DFT results

r2SCAN run on Bi4Cd3Ba2 (Cmce, #64) finished: elongation of the equilibrium crystal shape = 1.04, flatness of the equilibrium crystal shape = 1.035, Wulff-averaged surface energy = 0.42 J/m^2, 5 nm particle formation energy = -0.482 eV atom⁻¹, Wadell sphericity of the Wulff polyhedron = 0.95
r2SCAN run on Mn3Co (Immm) (remark: the magnetic order is undecided) finished: net magnetic moment μ = 0.00 μ_B/atom
learned potential, on a structure that it relaxed and DFT didn't run on ZnRu2O6 (P321), (11-21) surface, slab: large finished: ΔE_H* (MLFF energy and relaxation, not DFT-relaxed) = -2.10 eV
r2SCAN+rVV10 run on Hf3NbO (Pm-3m), (100) surface finished: surface energy σ = 2.11 J/m^2
r2SCAN run on defect chalcopyrite cadmium gallium sulfide, (1 0 1)-oriented surface (remark: may be polar) finished: surface energy σ = 0.55 J/m^2
r2SCAN run on Zr2GeTe (P6_3/mmc, #194) finished: modulus of rigidity = 47 GPa, modulus of elasticity = 120 GPa
r2SCAN run on AlCoMn2 (F-43m, #216) finished: surface energy of the most stable facet and termination = 1.86 J/m^2, work function Φ for the most stable facet and termination = 4.58 eV
r2SCAN+rVV10 run on Pb2Au3 (Fdd2, #43), (1 1 0)-oriented surface finished: surface energy σ = 0.70 J/m^2